compound	symmetry	case	method	remark	result
non-crystalline In-Zn oxide of metal composition In:Zn = 1:2	-	In atom (bonded to 5 O; to 6 O without the defect; 2.88 Å from the defect) at interstitial H (charge -1; as a hydroxyl; nearest metals Zn at 2.2 Å, Zn at 2.5 Å, Zn at 2.6 Å, In at 2.8 Å and In at 2.9 Å)	LAK on r2SCAN geometries	such values missed their lab check, which had only other elements; a learned potential made the glass; it may ionize in a larger cell; metals trap two of the electrons, and in HSE06 such forms are almost never as stable as charge +1	¹¹⁵In C_Q -230 MHz
HCOOH* dissociation to HCOO* and H* on the Ru(10$\bar{1}$5) surface at a Cp precoverage of 1.8 nm⁻²	-	lateral cell area: 1.69 nm²	RPBE//rev-vdW-DF2	not checked against measurements	reaction energy for separately adsorbed reactants and products -1.42 eV
B1 magnesium monoxide	-	Mg-site Co, net magnetization 0 μB (q = +1), 1 μB (q = 0), metastable geometry for q = 0	HISS	the spin is unsure; a lower electronic state was found	ΔQ (+1/0) 1.50 amu^½ Å; maximum displacement of any atom between the q = +1 and q = 0 geometries 0.16 Å
Gd-doped monoclinic HfO$_{2}$ (P21/c) with Gd on 12.5% of cation sites and charge-compensating vacancies on 3.12% of O sites	-	coherent with the (111) plane of the polar phase at +2% biaxial strain, in its own most stable orientation, one SQS supercell (Hf$_{28}$Gd$_{4}$O$_{62}$)	r2SCAN+rVV10	not checked against measurements	ΔE relative to the polar Pca2_1 film 10.6 meV per formula unit
ordinary-density a-SiO$_{2}$ from a bond-switching model, with one extra Ag atom	-	E$_{F}$ at midgap	DD-PBE0 on r2SCAN geometries	not checked against measurements; the glass is a bond-switching model	most stable charge state 1 e
freestanding (110)-oriented rutile GeO$_{2}$ (P42/mnm) film 6 cation layers thick	-	p(2×1), clean surfaces, 2 Y on Ge sites plus 1 O vacancy per 36 Å², dopants one cation layer below the surface	r2SCAN+rVV10	this method missed its lab check	yttrium segregation energy with respect to the slab center (negative values favor segregation) -0.163 eV per Y
gas-phase ligand exchange MoH2Cp2 + Al(N(CH3)2)3 → MoH(N(CH3)2)Cp2 + AlH(N(CH3)2)2	-	-	ωB97X-D3(BJ)	-	length of the first reactant's molybdenum–hydrogen bond undergoing reaction 1.67 Å; MBO of the reacting Mo–H bond in reactant 1 0.84; Mo Hirshfeld charge (first reactant) 0.35 e; second reactant's reacting Al–N bond length 1.78 Å; Mayer bond order of the reacting Al-N bond in the second reactant 1.11; Hirshfeld charge at the Al center of the second reactant 0.58 e
copper (Cu)	Fm$\bar{3}$m	random substitution of copper by sulfur, defect-to-lattice-site ratio 5.8:100	r2SCAN on PBEsol geometries	-	approximate relative contribution of copper to the PDOS at E$_{F}$ 95 %; approximate relative contribution of sulfur to the PDOS at E$_{F}$ 5 %
H-terminated 3C-SiC(001)-(2×1)	-	neutral Al atom on Si's site, lateral cell area of 1.52 nm²	r2SCAN+rVV10	this method missed its lab check; a carrier lies partly on the slab's underside	segregation energy from layer 9 to the surface layer, negative if favorable -0.16 eV; segregation energy from layer 9 to layer 3 (between dimer rows), negative if favorable 0.14 eV; segregation energy from the ninth to the third atomic layer (under a dimer row), negative if favourable -0.04 eV; segregation energy from the ninth atomic layer to the top atomic layer, with that site's H released to the gas as ½ H$_{2}$, negative if favourable -0.19 eV
gaseous Mg(NH2)(NHtBu)	-	name: amido(tert-butylamido)magnesium	ωB97M-V//ωB97X-D3(BJ)	-	proportion of Mg 3s character in the extra electron's orbital in the optimised anion structure 51 %; proportion of N 2s character in the extra electron's orbital in the optimised anion structure 6 %; fraction of the excess-electron orbital not spanned by the occupied free-atom shells at the anion equilibrium geometry 38 %; r.m.s. radius of the attached electron's orbital in the geometry-optimised anion 2.9 Å
w-aluminium nitride	-	defect pair of Al-site Ge and a vacant Al site, charge +1, spin 3/2, about Cs symmetry, nucleus: Ge with 4 N at 1.81 to 1.89 Å, part of the defect, 3.75 Å from the atom with the most spin	PBEsol on HSE06 geometries	the isotropic part lacks core polarization	isotropic ⁷³Ge hyperfine constant 1.99 MHz; ⁷³Ge axial hyperfine parameter b (defined by A∥ = a + 2b) -0.08 MHz
Ir(Me-amd)(CO)2 adsorbed on Ir(111) precovered with 5.6 CO per nm²	-	1.61 nm² cell, Me-amd: N,N'-dimethylacetamidinate	RPBE//rev-vdW-DF2	the same calculation in rev-vdW-DF2 missed its lab check on clean surfaces	adsorbate binding energy (negative = attractive) 0.65 eV; ΔE$_{ads}$ relative to the clean surface (positive = weaker adsorption) 2.11 eV